Compound  Symmetry  Case  Functional  Result
MgBa$_2$SO$_6$  Fm$\bar{3}$m  (110) slab, slab thickness = 5.5 Å  HSE06@PBE  calculated smallest direct gap 3.147 eV
PbNiSr$_3$O$_6$  R$\bar{3}$c  F substituting for O, on 1 of 24 sublattice sites  DFT (r2SCAN)  net spin moment of the cell 9 μB; largest spin moment on one atom 1.639 μB
In$_2$RuY$_6$  P31m  Sn substituting for In, on 1 of 6 sublattice sites  DFT (PBEsol)  density of states within about 0.4 eV of the Fermi level 1.090 states/eV per atom
TiZr4In  P2/m  -  hybrid DFT (HSE06)  calculated band gap 0.00 eV